{"formula": "Hf2Si2O5N2 in non-crystalline form", "case": "one N2 molecule, site of lowest insertion energy in one supercell, nearest atom of the unperturbed glass 2.42 Å from its center, tightest contact N–O 2.57 Å", "xc": "PBE0-D3(BJ) on r2SCAN+rVV10 geometries", "remark": "not checked against measurements; a learned potential made the glass", "gas insertion energy E_ins (w.r.t. the free gas, negative for binding) [eV]": 0.30}
{"formula": "an extra Co atom in borophosphosilicate glass with three B and two P to 14 Si", "case": "charge +1, Fermi level at mid-gap, mean over cells' lowest sites", "xc": "DD-PBE0 on r2SCAN geometries", "remark": "not checked against measurements; the glass is a bond-switching model", "dissolution energy with respect to a free Co atom [eV]": -2.71}
{"formula": "TiAlN2", "sg": "I4_1/amd, no. 141", "case": "Cl trapped at a vacancy of Al, Cl coordinated by 6 N, 3 Ti and 1 Al, one Ti atom moved onto a site of Al, vacancy formation energy included, Cl supplied by HCl releasing H2, removed Al referenced to elemental Al", "xc": "RPBE on rescaled r2SCAN geometries", "remark": "not checked against measurements", "solution energy without ZPE correction [eV]": 7.59, "solution energy including r2SCAN zero-point energy [eV]": 7.61}
{"formula": "rhodium aluminide", "sg": "Pm-3m, no. 221", "case": "point defect In(Al)", "xc": "PBEsol on r2SCAN geometries", "remark": "not checked against measurements", "In impurity formation energy, referenced to bulk In and bulk Al [eV]": 1.89}
{"formula": "tungsten carbide", "sg": "P-6m2, no. 187", "case": "point defect Sn(C), rich limits from the elemental reference phases or the onset of spontaneous vacancy formation, neglecting secondary compound phases", "xc": "PBEsol on r2SCAN geometries", "remark": "not checked against measurements", "Sn impurity formation energy in the W-rich limit, referenced to bulk Sn [eV]": 9.18, "Sn impurity formation energy in the C-rich limit, referenced to bulk Sn [eV]": 9.67}
{"formula": "trinickel silicide", "sg": "Pm-3m, no. 221", "case": "point defect Ta(Ni), rich limits from the elemental reference phases or the onset of spontaneous vacancy formation, neglecting secondary compound phases", "xc": "DFT-r2SCAN", "remark": "not checked against measurements", "Ta impurity formation energy in the Ni-rich limit, referenced to bulk Ta [eV]": 1.05, "Ta impurity formation energy in the Si-rich limit, referenced to bulk Ta [eV]": 0.47}
{"formula": "nickel disilicide", "sg": "Fm-3m, no. 225", "case": "point defect Os(Ni)", "xc": "PBEsol on r2SCAN geometries", "remark": "not checked against measurements", "Os impurity formation energy, referenced to bulk Os and bulk Ni [eV]": 0.02}
{"formula": "dititanium nitride", "sg": "P4_2/mnm, no. 136", "case": "point defect Sb(Ti)", "xc": "RPBE on r2SCAN geometries", "remark": "not checked against measurements; may not be converged with the cell's size", "Sb impurity formation energy, referenced to bulk Sb and bulk Ti [eV]": 4.24}
{"formula": "NbSi2", "sg": "P6222", "case": "Sc on Nb's site, rich limits set by the pure elements or spontaneous vacancies, ignoring other compounds", "xc": "RPBE on r2SCAN geometries", "remark": "not checked against measurements", "Sc impurity formation energy in the Nb-rich limit, referenced to bulk Sc [eV]": 0.53, "Sc impurity formation energy in the Si-rich limit, referenced to bulk Sc [eV]": -1.05}
{"formula": "Ti2AlC", "sg": "P6_3/mmc, no. 194", "case": "F trapped at a vacancy of C, relative to the defect-free crystal, F adjacent to 6 Ti, HF as F source and H2 as by-product, pure C as reservoir for the removed C", "xc": "DFT-r2SCAN", "remark": "not checked against measurements", "solution energy without ZPE correction [eV]": 1.56, "solution energy E_sol including zero-point energy [eV]": 1.51}
{"formula": "Ni atom dissolved interstitially in amorphous Zn2SiO4", "case": "charge q = +1, E_F − E_VBM = E_g/2, mean of the per-cell minimum-energy sites", "xc": "PBEsol on r2SCAN geometries", "remark": "not checked against measurements; a learned potential made the glass", "solution energy referenced to bulk Ni [eV]": 0.98, "dissolution energy with respect to a free Ni atom [eV]": -4.48}
{"formula": "Pd2Si", "sg": "P-62m", "case": "Sn on Si's site, the lowest of the inequivalent sites, rich limits set by the pure elements or spontaneous vacancies, ignoring other compounds", "xc": "PBEsol on r2SCAN geometries", "remark": "not checked against measurements", "Sn impurity formation energy in the Pd-rich limit, referenced to bulk Sn [eV]": -1.63, "Sn impurity formation energy in the Si-rich limit, referenced to bulk Sn [eV]": 0.66}
{"formula": "rhenium", "sg": "P6_3/mmc, no. 194", "case": "point defect C(i), lowest-energy site, C coordinated by 6 Re, C from CH4 with H2 released", "xc": "PBEsol on rescaled r2SCAN geometries", "remark": "the same calculation in r2SCAN missed its lab check on heats of solution", "solution energy without ZPE correction [eV]": 1.48, "solution energy including r2SCAN zero-point energy [eV]": 0.96}
{"formula": "bond-switching model of amorphous SiO2 at normal density", "case": "one NO molecule, min.-energy site, 1 cell, d(center–nearest atom) = 3.1 Å in pristine glass, min. contact d(O···O) = 2.92 Å", "xc": "r2SCAN on r2SCAN+rVV10 geometries", "remark": "not checked against measurements; the glass is a bond-switching model; the search can miss sites where the gas takes an electron or reacts", "gas insertion energy E_ins (w.r.t. the free gas, negative for binding) [eV]": -0.11}
{"formula": "an extra La atom in amorphous Y2Si2O7", "case": "charge +2, Fermi level at mid-gap, mean over cells' lowest sites", "xc": "PBEsol on r2SCAN geometries", "remark": "not checked against measurements; a learned potential made the glass; charge or spin leaves the guest in some cells", "solution energy referenced to bulk La [eV]": -2.47, "dissolution energy with respect to a free La atom [eV]": -7.22}
{"formula": "tantalum nitride", "sg": "P-6m2, no. 187", "case": "point defect Ir(Ta), rich limits from the elemental reference phases or the onset of spontaneous vacancy formation, neglecting secondary compound phases", "xc": "PBEsol on r2SCAN geometries", "remark": "not checked against measurements; may not be converged with the cell's size", "Ir impurity formation energy in the Ta-rich limit, referenced to bulk Ir [eV]": 4.87, "Ir impurity formation energy in the N-rich limit, referenced to bulk Ir [eV]": 2.20}